- TaB(010) deposited on TiN(100): r²SCAN+rVV10 work of separation 2.81 J/m², shortest distance across 2.25 Å, contact potential 1.68 eV
- Mo(110) deposited on NbO$_{2}$(100): r²SCAN+rVV10 (remark: this method failed a lab check: work of separation) work of separation 2.23 J/m²
- P-3m1 BaMg2Bi2(10-11) on P42/mnm SnO2(100): r²SCAN+rVV10 work of separation 1.04 J/m², shortest distance across 1.97 Å, interface dipole -2.05 eV
- NiAl(110) deposited on CrB$_{4}$(101): r²SCAN+rVV10 work of separation 3.32 J/m², shortest distance across 2.01 Å, contact potential -0.455 eV
- YNiBi(100) deposited on Cu$_{2}$CdSiTe$_{4}$(001): r²SCAN+rVV10 work of separation 1.68 J/m², shortest distance across 2.52 Å, interface dipole -0.413 eV
- P63/mmc Mg(0001) on P63/mmc Cd(0001): r²SCAN+rVV10 work of separation 0.958 J/m², shortest distance across 2.92 Å, contact potential -0.0171 eV
- F-43m CdSe(110) on I41/amd ZrSiO4(100): r²SCAN+rVV10 work of separation 0.760 J/m², shortest distance across 2.26 Å, interface dipole -0.0670 eV
- MgGeO$_{3}$(010) deposited on CuPN$_{2}$(110): r²SCAN+rVV10 work of separation 1.18 J/m², shortest distance across 1.68 Å, interface dipole -0.774 eV
- P63/mmc Sm(0001) on Pm-3m CuAu3(111): r²SCAN+rVV10 work of separation 3.19 J/m², shortest distance across 2.86 Å, contact potential -1.85 eV
- CaCO$_{3}$(21$\bar{3}$4) deposited on cubic ZnS(110): r²SCAN+rVV10 work of separation 0.483 J/m², shortest distance across 2.03 Å, interface dipole -1.19 eV
- AlGaAs$_{2}$(112) [zincblende (110)] deposited on ilmenite-type CaSnO$_{3}$(10$\bar{1}$4): r²SCAN+rVV10 work of separation 1.62 J/m², shortest distance across 1.77 Å, interface dipole 0.728 eV
- SrN$_{2}$O$_{6}$(110) deposited on YPtSb(110): r²SCAN+rVV10 work of separation 0.946 J/m², shortest distance across 2.09 Å, interface dipole 0.171 eV
- Pm-3m SrHg(110) on Cmc21 ZrGeTe4(010): r²SCAN+rVV10 (remark: this method failed a lab check: work of separation) work of separation 1.28 J/m²
- YZn(100) deposited on LaN(100): r²SCAN+rVV10 (remark: this method failed a lab check: work of separation) work of separation 1.77 J/m²
- ZrTe(10$\bar{1}$0) deposited on YbSi$_{2}$(10$\bar{1}$1): r²SCAN+rVV10 work of separation 0.646 J/m², shortest distance across 2.78 Å
- ScPdSb(110) deposited on HfSiO$_{4}$(101): r²SCAN+rVV10 work of separation 1.39 J/m², shortest distance across 2.12 Å, interface dipole 1.83 eV